{"formula": "Zr8V", "sg": "I4/mmm", "xc": "HISS", "remark": "not the ground state; doubtful", "D(E) averaged from about 0.2 eV below to about 0.2 eV above EF [states/eV per atom]": 1.327}